Calculated properties

CoPd (P-3m1), 2 + 2 superlattice; DFT-PBEsol; density of states within about 0.4 eV of the Fermi level: 0.938 states/eV per atom; spin polarisation near the Fermi level: -52.97 %; largest spin moment on one atom: 1.821 μB; Drude plasma energy (mean over directions): 6.166 eV; Drude plasma energy (in the basal plane): 6.645 eV; Drude plasma energy (along c): 5.074 eV [observed: CoPd (phase not stated): ordered moment = 2 μB (for Co, neutron diffraction)]
Hf2N2IBr, sheet, two layers, turned 180°, I over Hf; PET-MAD-S 1.6+D3(BJ) (machine-learned potential); binding energy of the two layers: 0.330 J/m²
Al4N2PAs (Pm, #6); rVV10; density of states within about 0.4 eV of the Fermi level: 0.077 states/eV per atom
In2S3 (indium sulphide), freestanding sheet, two stacked monolayers, same orientation, sulfur above deeper-lying sulfur; HSEsol; calculated smallest direct gap: 1.842 eV
AlVS4 (P2/m); PBE+D3(BJ); calculated band gap: 0.00 eV
Li2BaSi (Pmmn); PBE+D3; density of states within about 0.4 eV of the Fermi level: 0.197 states/eV per atom
ordered Zr0.5Ti0.5Br, freestanding sheet; PBE+D3(BJ); density of states within about 0.2 eV of the Fermi level: 0.599 states/eV per atom
FePdNiPt (P4/mmm), 1 + 1 superlattice; DFT-r2SCAN; calculated band gap: 0.00 eV
ordered Sn0.5Ge0.5Te (R3m, #160), 1:1 superlattice; PBEsol+SOC (remark: doubtful: the gap is so narrow that the bands may be crossed or inverted); calculated band gap: 0.06 eV
ordered TaAs0.25P0.75 (Cm, #8); MACE-MPA-0 (machine-learned potential); formation energy: -0.78 eV/atom
CsSnIBr2 perovskite (P4/mmm, #123); MS2 (remark: doubtful: it includes the strain energy of another functional's geometry); formation energy: -1.24 eV/atom
PtPdSi (I-4m2); DFT-PBEsol; lattice constant a: 4.034 Å; lattice constant c: 5.618 Å; density: 11.97 g/cm³; mean distance to the nearest neighbour: 2.458 Å; mean distance from Pd to its 4 nearest neighbours: 2.458 Å
InGaSeTe, freestanding sheet, double layer, interlayer rotation 180°, Se at the Te top site; PBE+D3(BJ); lattice constant a: 4.033 Å; mean distance to the nearest neighbour: 2.638 Å; height between the outermost atoms: 14.36 Å; spacing of the two layers' centres: 9.108 Å
FeI2, sheet, two layers, parallel, I over I; DFT (LDA); density of states within about 0.2 eV of the Fermi level: 1.293 states/eV per atom; spin polarisation near the Fermi level: -95.05 %; largest spin moment on one atom: 3.377 μB
Mo2S2TeSe (P3m1), 1 + 1 superlattice; PBE+D3(BJ) (remark: doubtful); mean electronic relative permittivity: 15.32; long-wavelength refractive index (mean over directions): 3.914
WMoSe2S2 (P-6m2, #187), 4:4 superlattice; GFN1-xTB (tight binding); elastic constant C33: 82.03 GPa; elastic constant C44: 10.85 GPa; Poisson's ratio (Hill average): 0.259